First-principles data

## substitutional C on the Si site with added H near the Si$_3$N$_4$/Si(001) interface, 3.8 Å into the Si from interface 1
HSE06 results
remark: one site in one model; shallow levels aren't counted
stable charge state throughout the Si band gap: 1 e

## Si on Hf's site near the interface of Hf0.5Zr0.5O2/SiO2 on Si(001), 0.8 Å into the amorphous SiO2 from interface 2, the first interface of SiO2 with Hf0.5Zr0.5O2, at a site bonded to 5 O
r²SCAN results
remark: one site in one model; shallow levels aren't counted; includes a wider rearrangement of the stack
stable charge state throughout the Si band gap: 0.00 e

## regular Hf atom (as a self-trapping site) near the interface of La-doped HfO2/SiO2 on Si(001), 3.9 Å into the amorphous HfO2 from interface 2, the first interface of SiO2 with HfO2, at a site bonded to 5 O
TASK results
remark: one site in one model; shallow levels aren't counted
stable charge state throughout the Si band gap: 0.00 e

## interstitial O in the HfO$_2$/Si(001) interface region, 0.6 Å into the Si from interface 2, the lower (001) face of Si against HfO2, bonded to 2 Si at charge 0, bonded to 1 Hf + 1 Si at charge -2
r²SCAN results
remark: one site in one model; shallow levels aren't counted
stable charge state throughout the Si band gap: 0.00 e

## 2H-decorated Si vacancy near the Si$_4$O$_5$N$_2$/Si(001) interface, 1.0 Å into the Si from interface 1
TASK results
remark: one site in one model; shallow levels aren't counted; includes a wider rearrangement of the stack
stable charge state throughout the Si band gap: 0.00 e

## near-interface Si dangling bond (three O neighbours) with an extra Cl, SiO$_2$ on Si(001) model 2, 2.6 Å into the amorphous SiO2 from interface 1
HISS results
remark: one site in one model; shallow levels aren't counted; a lower structure may be missing
stable charge state throughout the Si band gap: 0.00 e

## interstitial O near the interfaces of the ZrO$_2$/SiO$_2$ stack on Si(001), 2.4 Å into the amorphous SiO2 from interface 3, the second interface of SiO2 with ZrO2, bonded to 2 Si at charge 0, bonded to 2 Si at charge -2
TASK results
remark: one site in one model; shallow levels aren't counted
stable charge state throughout the Si band gap: -2 e